First-principles data

r²SCAN+rVV10 run on SeF (space group P1) (remark: without LO-TO splitting) finished: ω_max(Γ) = 650 cm-1
r2SCAN run on Ba3P6O6N8 (space group P-3) (remark: without LO-TO splitting) finished: ω_max(Γ) = 1227 cm-1
r2SCAN run on ordered BaZr0.5Ti0.5N2 (space group P4mm) (remark: without LO-TO splitting) finished: ω_max(Γ) = 779 cm-1
r2SCAN run on La(SO4)Cl (space group P21/c) (remark: without LO-TO splitting) finished: ω_max(Γ) = 1203 cm-1
r²SCAN+U run on AgMgCrF6 (space group P-31c) (remark: without LO-TO splitting) finished: ω_max(Γ) = 611 cm-1
r²SCAN+rVV10 run on Ba3GeO (space group I4/mcm) (remark: has imaginary modes; without LO-TO splitting) finished: ω_max(Γ) = 321 cm-1
r2SCAN run on Ca4AsNSe (space group I4mm) (remark: without LO-TO splitting) finished: ω_max(Γ) = 439 cm-1
r²SCAN+rVV10 run on Ba2Ag2SeS2 (space group C2/m) (remark: without LO-TO splitting) finished: ω_max(Γ) = 240 cm-1
r2SCAN run on Rb2PbO3 (space group Cmc21) (remark: without LO-TO splitting) finished: ω_max(Γ) = 595 cm-1
r²SCAN+U run on SrCrF5 (space group C2/c) (remark: without LO-TO splitting) finished: ω_max(Γ) = 596 cm-1
r²SCAN+U run on BiCrO4 (space group Cmcm) (remark: has imaginary modes; without LO-TO splitting) finished: ω_max(Γ) = 857 cm-1
r2SCAN run on P2SeO7 (space group Pa-3) (remark: has imaginary modes; without LO-TO splitting) finished: ω_max(Γ) = 1230 cm-1
r2SCAN run on BaAu3Ge (space group P4/nmm) (remark: has imaginary modes; without LO-TO splitting) finished: ω_max(Γ) = 204 cm-1
r2SCAN run on BaNbVO6 (space group P3) (remark: without LO-TO splitting) finished: ω_max(Γ) = 814 cm-1
r2SCAN run on SrRh(PO4)2 (space group C2/m) (remark: has imaginary modes; without LO-TO splitting) finished: ω_max(Γ) = 1167 cm-1
r²SCAN+U run on Ba2FeInO5 (space group Imma) (remark: without LO-TO splitting) finished: ω_max(Γ) = 766 cm-1
r2SCAN run on Sr3ZnNb2O9 (space group P-3m1) (remark: has imaginary modes; without LO-TO splitting) finished: ω_max(Γ) = 848 cm-1
r2SCAN run on TlBa2SbO6 (space group Fm-3m) (remark: has imaginary modes; without LO-TO splitting) finished: ω_max(Γ) = 731 cm-1
r2SCAN run on Na3PtH4 (space group Cmcm) (remark: without LO-TO splitting) finished: ω_max(Γ) = 2040 cm-1
r2SCAN run on La6Sb4O12Se3 (space group Fd-3m) (remark: without LO-TO splitting) finished: ω_max(Γ) = 654 cm-1
r2SCAN run on CaYAgSe3 (space group P21/m) (remark: without LO-TO splitting) finished: ω_max(Γ) = 211 cm-1
r²SCAN+rVV10 run on RbSc5Te8 (space group C2/m) (remark: without LO-TO splitting) finished: ω_max(Γ) = 271 cm-1
r²SCAN+rVV10 run on C10H8O6Zn (space group C2/c) (remark: without LO-TO splitting) finished: ω_max(Γ) = 3209 cm-1
r2SCAN run on ordered Sr0.5Ca0.5O2 (space group C2/m) (remark: without LO-TO splitting) finished: ω_max(Γ) = 926 cm-1